DFT results

ErTi2Ga4 (space group I4/mmm)
functional: DFT (r2SCAN)
abs(CQ) for Ga: 27.5 MHz
highest pure quadrupole resonance frequency of gallium: 14.1 MHz

EuZn2 (space group Imma, no. 74)
functional: DFT (r2SCAN)
abs(CQ) for Zn: 6.86 MHz
highest pure quadrupole resonance frequency of zinc: 1.98 MHz

CuGaTaZn (space group Pmmm, no. 47)
functional: DFT (r2SCAN)
abs(CQ) for Cu: 21.7 MHz
highest pure quadrupole resonance frequency of copper: 10.9 MHz
zinc electric field gradient (Vzz): 5.86 ×10²¹ V/m²
EFG asymmetry (Zn): 0.46
abs(CQ) for Zn: 17.3 MHz
highest pure quadrupole resonance frequency of zinc: 5.00 MHz

BaIrAuGa2 (space group P4/mmm)
functional: DFT (r2SCAN)
abs(CQ) for Ga: 103 MHz
highest pure quadrupole resonance frequency of gallium: 51.4 MHz

Au2Ba2Sr (space group P4/mbm, no. 127)
functional: DFT (r2SCAN)
abs(CQ) for Sr: 15.6 MHz
highest pure quadrupole resonance frequency of strontium: 2.61 MHz

BCaCo (space group P4/nmm, no. 129)
functional: r2SCAN+rVV10
abs(CQ) for Co: 29.7 MHz
highest pure quadrupole resonance frequency of cobalt: 6.37 MHz
boron electric field gradient (Vzz): 0.91 ×10²¹ V/m²
EFG asymmetry (B): 0.00
abs(CQ) for B: 0.894 MHz
highest pure quadrupole resonance frequency of boron: 0.447 MHz

AlBa2S5Zr (space group Cmc21, no. 36)
functional: r2SCAN+rVV10
abs(CQ) for Zr: 8.89 MHz
highest pure quadrupole resonance frequency of zirconium: 2.66 MHz

RuSr2Zn6 (space group P-3m1, no. 164)
functional: DFT (r2SCAN)
abs(CQ) for Ru: 6.35 MHz
highest pure quadrupole resonance frequency of ruthenium: 1.91 MHz
zinc electric field gradient (Vzz): -4.70 ×10²¹ V/m²
EFG asymmetry (Zn): 0.12
abs(CQ) for Zn: 13.9 MHz
highest pure quadrupole resonance frequency of zinc: 4.15 MHz

Cr4NiS8Zn (space group F-43m, no. 216)
functional: DFT (r2SCAN)
abs(CQ) for Ni: 26.0 MHz
highest pure quadrupole resonance frequency of nickel: 13.0 MHz
chromium electric field gradient (Vzz): -0.96 ×10²¹ V/m²
EFG asymmetry (Cr): 0.00
abs(CQ) for Cr: 3.48 MHz
highest pure quadrupole resonance frequency of chromium: 1.74 MHz

ordered Hf0.5Zr0.5Al (space group Amm2, no. 38)
functional: DFT (r2SCAN)
abs(CQ) for Zr: 39.8 MHz
highest pure quadrupole resonance frequency of zirconium: 11.3 MHz

InLaPd2 (space group Pmma, no. 51)
functional: DFT (r2SCAN)
abs(CQ) for In: 195 MHz
highest pure quadrupole resonance frequency of indium: 31.6 MHz

Ni2ScYZn (space group Imm2, no. 44)
functional: DFT (r2SCAN)
abs(CQ) for Zn: 23.6 MHz
highest pure quadrupole resonance frequency of zinc: 6.70 MHz

Ba2CrO6Y (space group Fm-3m, no. 225)
functional: r2SCAN+U
abs(CQ) for O: 1.97 MHz
highest pure quadrupole resonance frequency of oxygen: 0.544 MHz

Na2MnTiF8 (space group Cmmm)
functional: r2SCAN+U
abs(CQ) for Mn: 102 MHz
highest pure quadrupole resonance frequency of manganese: 29.7 MHz
titanium electric field gradient (Vzz): 2.82 ×10²¹ V/m²
EFG asymmetry (Ti): 0.50
abs(CQ) for Ti: 16.9 MHz
highest pure quadrupole resonance frequency of titanium: 3.52 MHz

AsBBaS4 (space group Pnma, no. 62)
functional: r2SCAN+rVV10
abs(CQ) for B: 2.35 MHz
highest pure quadrupole resonance frequency of boron: 1.18 MHz
arsenic electric field gradient (Vzz): -19.1 ×10²¹ V/m²
EFG asymmetry (As): 0.34
abs(CQ) for As: 143 MHz
highest pure quadrupole resonance frequency of arsenic: 73.1 MHz

AlInMgO4 (space group P4122, no. 91)
functional: DFT (r2SCAN)
abs(CQ) for In: 53.2 MHz
highest pure quadrupole resonance frequency of indium: 8.86 MHz
aluminum electric field gradient (Vzz): 0.55 ×10²¹ V/m²
EFG asymmetry (Al): 0.92
abs(CQ) for Al: 1.96 MHz
highest pure quadrupole resonance frequency of aluminum: 0.526 MHz

B4CaH20N2 (space group Aea2, no. 41)
functional: r2SCAN+rVV10
abs(CQ) for N: 1.26 MHz
highest pure quadrupole resonance frequency of nitrogen: 1.00 MHz

C14H15NOS (space group Pc, no. 7)
functional: r2SCAN+rVV10
abs(CQ) for N: 3.74 MHz
highest pure quadrupole resonance frequency of nitrogen: 3.09 MHz
sulfur electric field gradient (Vzz): -27.1 ×10²¹ V/m²
EFG asymmetry (S): 0.58
abs(CQ) for S: 45.4 MHz
highest pure quadrupole resonance frequency of sulfur: 24.0 MHz

MgRb2S6U2 (space group C2/m, no. 12)
functional: r2SCAN+rVV10
abs(CQ) for Mg: 2.24 MHz
highest pure quadrupole resonance frequency of magnesium: 0.644 MHz

CrF6In (space group C2/m, no. 12)
functional: r2SCAN+U+rVV10
abs(CQ) for Cr: 4.58 MHz
highest pure quadrupole resonance frequency of chromium: 2.30 MHz

BiLa5Zn2 (space group I4/mcm, no. 140)
functional: DFT (r2SCAN)
abs(CQ) for Bi: 337 MHz
highest pure quadrupole resonance frequency of bismuth: 56.1 MHz

IrMgSrZn2 (space group P4/mmm, no. 123)
functional: DFT (r2SCAN)
abs(CQ) for Mg: 21.9 MHz
highest pure quadrupole resonance frequency of magnesium: 6.57 MHz
zinc electric field gradient (Vzz): -14.0 ×10²¹ V/m²
EFG asymmetry (Zn): 0.09
abs(CQ) for Zn: 41.3 MHz
highest pure quadrupole resonance frequency of zinc: 12.4 MHz

cobalt(II) arsenate hydroxide (space group Pnnm, no. 58)
functional: r2SCAN+U
abs(CQ) for As: 12.6 MHz
highest pure quadrupole resonance frequency of arsenic: 7.14 MHz

HfMnSi (space group P-62m, no. 189)
functional: DFT (r2SCAN)
abs(CQ) for Mn: 12.1 MHz
highest pure quadrupole resonance frequency of manganese: 3.62 MHz

ordered Rb0.5Li0.5ReO4 (space group C2/m, no. 12)
functional: DFT (r2SCAN)
abs(CQ) for Li: 0.266 MHz
highest pure quadrupole resonance frequency of lithium: 0.134 MHz
rhenium electric field gradient (Vzz): 7.66 ×10²¹ V/m²
EFG asymmetry (Re): 0.62
abs(CQ) for Re: 359 MHz
highest pure quadrupole resonance frequency of rhenium: 101 MHz

Ge2NiY3Zn3 (space group P-62m, no. 189)
functional: DFT (r2SCAN)
abs(CQ) for Ge: 48.4 MHz
highest pure quadrupole resonance frequency of germanium: 8.06 MHz

AgCaGa2Zn (space group I-4m2, no. 119)
functional: DFT (r2SCAN)
abs(CQ) for Ga: 1.18 MHz
highest pure quadrupole resonance frequency of gallium: 0.603 MHz

CoLa8Ru2 (space group C2/m, no. 12)
functional: DFT (r2SCAN)
abs(CQ) for Ru: 145 MHz
highest pure quadrupole resonance frequency of ruthenium: 43.4 MHz

Ga8InZn6 (space group R-3, no. 148)
functional: DFT (r2SCAN)
abs(CQ) for In: 126 MHz
highest pure quadrupole resonance frequency of indium: 21.0 MHz

CoGa2La5 (space group Pbam, no. 55)
functional: DFT (r2SCAN)
abs(CQ) for Ga: 9.11 MHz
highest pure quadrupole resonance frequency of gallium: 4.90 MHz

Ba2BiSbTe5 (space group Cmc21)
functional: r2SCAN+rVV10
abs(CQ) for Sb: 107 MHz
highest pure quadrupole resonance frequency of antimony: 28.4 MHz

C15H9BrClF4IO3 (space group P-1)
functional: r2SCAN+rVV10
abs(CQ) for Br: 561 MHz
highest pure quadrupole resonance frequency of bromine: 281 MHz
chlorine electric field gradient (Vzz): 8.26 ×10²¹ V/m²
EFG asymmetry (Cl): 0.39
abs(CQ) for Cl: 16.3 MHz
highest pure quadrupole resonance frequency of chlorine: 8.37 MHz